Simulation summary

Task: estimate the HISS result for indium-site lead (Pb_In) in a sheet of ordered In0.5Ga0.5Se0.5Te0.5 (substituted fraction x = 1/9) (remark: doubtful).
Answer: valence band maximum below the vacuum level 4.57 eV

Q: What does PBEsol+D3 give for the (100) surface of K4OBr2 in I4/mmm (5.1 Å film)?
A: The valence band maximum below the vacuum level is 2.31 eV.

Q: What does HISS give for the BeZnGe2As4 (100) surface in I-4 (13.8 Å thin film)?
A: The valence band maximum below the vacuum level is 5.67 eV.

Q: What does vdW-DF3-opt1 give for the BeZn3SeTe3 (010) surface in Cm (6.2 Å thin film)?
A: The valence band maximum below the vacuum level is 5.65 eV.

In experiments on AlAs (F-43m), the ionisation energy is 6 eV.
Task: estimate the SCAN result for the B3 AlAs (110) surface (12.1 Å thin film).
Answer: valence band maximum below the vacuum level 5.60 eV

Task: estimate the DFT-HSE06 result for the LaSbP2 (010) surface in Cm (15.9 Å thin film).
Answer: valence band maximum below the vacuum level 4.54 eV

Q: What does r2SCAN+D4 give for the AgHgSI (010) surface in P212121 (11.3 Å thin film)?
A: The valence band maximum below the vacuum level is 6.07 eV.

Q: What does r2SCAN+D3(BJ)-ATM give for the B3N2P (100) surface in I-4m2 (8.3 Å thin film)?
A: The valence band maximum below the vacuum level is 4.64 eV.